DFT results

According to rev-vdW-DF2, Ni(CH2CHCH2)Cp adsorbed on Al/Ni-terminated NiAl(110) precovered with 22.4 Ni per nm² (0.94 nm² cell) has a nearest-neighbour distance from adsorbate Ni to surface Ni of 2.42 angstrom, a nearest surface Ni distance from adsorbate C of 2.01 angstrom, a d_max(C-C) within the adsorbate of 1.47 angstrom and a longest Ni-C bond length in the adsorbate of 2.10 angstrom.
At the HSE06 level, Ti-site Os (OsTi) in rutile (titania) (M_tot = 2 μ_B at q = +2, M_tot = 3 μ_B at q = +1) (remark: depends on the cell's size) shows a (+/2+) CTL above the VBM of 1.29 eV and a (+/2+) CTL below the CBM of 2.13 eV.
According to r2SCAN+rVV10//rev-vdW-DF2, AlH2[CH3C(NCH3)2] adsorbed on Al/Ru-terminated RuAl(110) (Me-amd: N,N'-dimethylacetamidinate) (remark: the same calculation in rev-vdW-DF2 missed its lab check; the slab's lower magnetic state isn't used) has an E_ads (negative if bound) of -4.41 eV and a ΔEf [Al(s), CH4(g), NH3(g), H2(g) reference] of 0.34 eV.
According to HSE06, interstitial H near the a-La2O3/a-SiO2 interface (at a depth of 1.6 Å in amorphous La2O3 from interface 1, bonded to 1 La + 1 O for q = +1 and to 3 La for q = -1) (remark: one site in one model; its depth differs with its charge) has a total spin magnetization in charge state +1 of 0.00 μ_B, a distance from the H atom to its nearest bonded neighbor, O, in the +1 charge state of 0.977 angstrom and a q_IAO(H), charge state +1 of 0.35 e.
According to r2SCAN, a Zn atom (bonded to 4 O; 2.64 Å from the defect) at interstitial H (charge -1; as a hydroxyl; nearest metals Zn at 2.5 Å, Zn at 2.6 Å, Zn at 2.7 Å, Zn at 2.7 Å and Zn at 2.8 Å) in a-In-Zn-O (cation ratio In:Zn = 1:3) (remark: such values missed their lab check; a learned potential made the glass; it may ionize in a larger cell; metals trap two of the electrons, and in HSE06 such forms are almost never as stable as charge +1; includes a lasting rearrangement of the glass) has a zinc-67 quadrupolar coupling C_Q of 14.6 MHz and a quadrupolar asymmetry parameter ηQ of 0.85.
According to HSE06 on r2SCAN geometries, a Ga atom (bonded to 4 O; 2.36 Å from the defect) at an O vacancy holding two H (charge 0; as two H on metals; the missing O was bonded to 1 In and 2 Ga; nearest metals Ga at 1.6 Å, Ga at 2.1 Å, In at 2.4 Å, Ga at 3.2 Å and Ga at 3.6 Å) in a-In-Ga-O (cation ratio In:Ga = 1:5) (remark: such values missed their lab check; a learned potential made the glass) has a ⁷¹Ga quadrupole coupling C_Q (eQV_zz/h) of -18.2 MHz.
At the RPBE level, InAs [F-43m] (in biaxial tension in (111), equal strains in the plane, free along its normal) shows an average in-plane true stress at 12% biaxial strain of 6.71 GPa, an average in-plane true stress at 14% biaxial strain of 7.08 GPa, an average in-plane true stress at 16% biaxial strain of 7.32 GPa, an average in-plane true stress at 18% biaxial strain of 7.44 GPa, an average in-plane true stress at 20% biaxial strain of 7.46 GPa and an average in-plane true stress at 22% biaxial strain of 7.39 GPa.
At the PBEsol at r2SCAN's lattice level, C on Si's site next to vanadium (V, which isn't a vacancy) on Si's site in 4H-SiC [P63mc] (4H polytype, charge -1, C1 symmetry, local vibrational mode: the 2nd highest of 5 found about its light atoms, mostly of atoms other than the defect's C, in a phonon gap) (remark: its lab check passed, but had no case like this; the defect has a further local mode, which wasn't calculated) shows a harmonic vibrational frequency (96-site supercell, single k-point) of 698 cm-1.
At the r2SCAN+rVV10 + transition-state theory with a kT/h prefactor level, a regular Si-O bond in the near-interface region of SiO2 on the polar surfaces of the 4H polytype of SiC (model 4) (1.4 Å into the amorphous SiO2 from interface 1, the Si face, (0001), of 4H-SiC against SiO2, total charge 0, reaction: Si-O + H2 → Si-H + H-O) (remark: one path at one site in one model; not checked against measurements) shows a log10 of the ZPE-corrected forward rate constant in s⁻¹ at 125 °C of -17.4, a log10 of the ZPE-corrected forward rate constant in s⁻¹ at 400 °C of -4.8, a log10 of the reverse-reaction rate per second with zero-point vibrational energy correction, 125 °C of 3.2 and a log10 of the reverse-reaction rate per second with zero-point vibrational energy correction, 400 °C of 7.4.
According to PBE0-D3(BJ)//ωB97X-D3(BJ), the prereaction complex for the ligand exchange VCl4(g) + AlH(CH3)2(g) → VHCl3(g) + Al(CH3)2Cl(g) (S = 1/2) (remark: not checked against measurements) has a ΔH_298 with respect to the isolated reactants of -24.3 kJ mol⁻¹.
At the rev-vdW-DF2 level, amidine formation on Co(0001) via Me-amd(ad) + CH3OH(ad) → HMe-amd(ad) + CH3O(ad) (HMe-amd: N,N'-dimethylacetamidine, Me-amd: N,N'-dimethylacetamidinate) (remark: not checked against measurements) shows a reaction energy E_rxn, non-interacting separate adsorbates of -0.40 eV.
At the r2SCAN level, a self-supporting film (orientation (10-11), thickness 0.74 nm) of hexagonal vanadium disilicide [P6222] (16 atomic planes thick, silicon outermost on each side, initially 0.60 Å from the silicon plane beneath, conduction along [1-210] at 300 K) (remark: not checked against measurements; magnetic here, unlike the bulk, perhaps spuriously; functionals differ widely on its moments) shows a ballistic conductance per unit width G/W of 2.12 G₀/nm, a ballistic conductance per unit cross-sectional area of 0.222 ×10¹⁵ S/m², a ballistic G/A as a fraction of the bulk value of 0.543, a conductivity relative to bulk at the same constant relaxation time of 0.409 and a majority-spin fraction of the ballistic conductance of 32 %.
According to r2SCAN with a full core hole, an O atom (neighbours Ga at 1.88 Å (which has 4 O), Ga at 1.89 Å (5 O), Ga at 1.93 Å (5 O)) in low-density amorphous InGaZnO4 (5.53 g/cm³) (melt-quench model no. 7, without defects, 1 eV smearing, energy calibration from the experimental ZnO peak position) (remark: not checked against measurements; a learned potential made the glass) has an O K-edge absorption intensity at the top of peak 1 of 2 (as a cross section) of 1.31 Mb and an O K-edge absorption cross section at the 2nd of 2 peaks of 0.78 Mb.
According to LAK on r2SCAN geometries, a Ga atom (neighbours O at 1.82, 1.82 and 1.91 Å; H at 1.58 Å; nearest metal Zn at 2.59 Å; 1.58 Å from the defect) at an O vacancy holding one H (charge -1; as H on metal; the missing O was bonded to 1 Ga and 3 Zn; nearest metals Zn at 1.7 Å, Ga at 1.9 Å, Zn at 1.9 Å, Zn at 2.0 Å and Zn at 3.5 Å) in a-Ga-Zn-O (cation ratio Ga:Zn = 1:2) (remark: such values missed their lab check; a learned potential made the glass; it may ionize in a larger cell; metals trap two of the electrons, and in HSE06 such forms are almost never as stable as charge +1) has a ⁷¹Ga quadrupole coupling C_Q (eQV_zz/h) of 21.8 MHz and a quadrupolar asymmetry parameter ηQ of 0.71.
At the r2SCAN+rVV10 level, the band of the bend of CH bonded to two C and Ru (mixed with the wag of CH2 bonded to two C; the 3rd highest in wavenumber of 8 such; one mode per cell) at the reacting site after the step Ru(chd)(CO)3 → Ru(chd)(CO)2* + CO (chd = 1,3-cyclohexadiene) on α-cristobalite SiO2(101) surface with 4.9 single silanol groups per nm² (1.6 nm² per periodic cell) (remark: such values missed their lab check in r2SCAN+rVV10; the product may have lower forms) shows a ν̃_harm of 1157 cm-1.
According to rev-vdW-DF2 with HSE06 band edges, interstitial Ta in MgAl2O4 spinel [Fd-3m] (with the pure elements as reservoirs) (remark: a lower state may be missing; an unsure finite-size correction; not checked against measurements) has a midgap formation energy of 6.51 eV and a stable charge state q at midgap EF of 4 e.
According to RPBE, a vacancy–In defect pair (VAg–InAg) in elemental silver (minimum-energy geometry along the jump path) (remark: a rival form or path lies close; the same calculation in PBEsol missed its lab check) has a lowest principal value of the force dipole tensor (positive when it dilates the crystal) of -0.4 eV, an intermediate principal elastic dipole component (sign convention: positive = expansive) of -0.4 eV and a highest principal component of the elastic dipole tensor, P_max (positive for expansion of the host) of 0.1 eV.
According to HSE06 on r2SCAN+rVV10 geometries, Sb-doped 2H-MoTe2 (P63/mmc) with 2.08% of Te sites substituted (5.4×10²⁰ cm⁻³) (layered bulk crystal, periodic neutral dopants, pristine r2SCAN+rVV10 cell, no SOC) (remark: not checked against measurements) has a change in VBM energy due to doping, with the host atom cores as reference of 0.122 eV, a valence-band-edge spectral weight after doping of 88 %, a Sb character at the top of the valence band of 5.9 %, an energy shift of the bottom of the conduction band on doping, with the cores of the host atoms lined up of 0.023 eV, a conduction-band-edge spectral weight after doping of 99 % and a fraction of the conduction band edge state on antimony of 0.4 %.
At the PBEsol on r2SCAN+rVV10 geometries level, a free-standing (100) film of 6 cation layers cut from β (C2/m) Ga2O3 (indexed on a 12.2 × 3.0 × 5.8 Å cell, 2×1 cell, bare, doped with 1 Mg for Ga and 1 interstitial H per 35 Å² cell, dopants in the middle layers) (remark: not checked against measurements) shows a solution energy (taking up rock-salt MgO and H2O and giving off β-Ga2O3) of -0.103 eV per Mg and an absolute change on doping in the vacuum-level difference between the two faces of 0.17 eV.
According to HISS, a Si dangling bond with N_3 back-bonding and an added H, near the Si3N4-on-GaN(1-100) interface (in the amorphous Si3N4, 4.5 Å away from interface 1) (remark: one site in one model; a lower structure may be missing; involves a charge at which the stack's own anions bond to each other; the same calculation in HSE06 missed its lab check) has a thermodynamic charge transition level ε(+2/+1) referenced to the GaN valence band maximum of 1.20 eV and a thermodynamic charge transition level ε(+2/0) referenced to the GaN valence band maximum of 1.18 eV.
At the r2SCAN level, V_O near the a-Y2O3/a-SiO2 interface (d = 4.3 Å from interface 1 into a-SiO2, local coordination 2 × Si) (remark: one site in one model; not converged with the cell's size; the same calculation in HSE06 missed its lab check) shows an effective correlation energy U (negative for negative-U behavior), charge state +1 of -1.96 eV.
At the rev-vdW-DF2 level, SiH3N(CH3)2 adsorbed on Si-terminated tetragonal WSi2(112) precovered with 14.5 F per nm² (1.24 nm² cell) (remark: the surface itself rearranges; the layer rearranges into a higher form than its reference, and a lower one may exist; the layer has a lower arrangement that the search missed; may include a further rebuilding of the surface) shows a nearest surface Si distance from adsorbate N of 2.07 angstrom, a length of the C–N bond in the adsorbed state of 1.51 angstrom, a length of the N–Si bond in the adsorbed state of 1.86 angstrom and a length of the Si–H bond in the adsorbed state of 1.48 angstrom.
According to RPBE//rev-vdW-DF2, the reaction Ni(CO)4* → Ni(CO)3* + CO* on Ni/Si-terminated NiSi(111) precovered with 5.2 Cl per nm² (1.16 nm² cell) (remark: an adsorbed state may be short-lived; the barrier may be far too high, as the path may not begin at the reactant's lowest pose; the layer rearranges into a higher form than its reference, and a lower one may exist; the search may have missed a lower arrangement of the layer; the barrier may be far too high, as the top wasn't joined to the reactant; no saddle, as the path falls straight to the products; the reactant is unbound in this method, so this means little) has an energy barrier of the proposed pathway from the adsorbed reactant of 2.02 eV.
According to rev-vdW-DF2, the band of the bend of OH bonded to two Hf (the higher in wavenumber of 2 such; one mode per cell) at the reacting site before the step O-H* + GaEt3 → O-GaEt2* + C2H6 on hydroxylated (-111) surface of monoclinic HfO2 with 2.3 terminal OH/nm² and 2.3 bridging OH/nm² (1.3 nm² per periodic cell) (remark: such values missed their lab check in r2SCAN+rVV10) has a ν̃_harm of 1080 cm-1.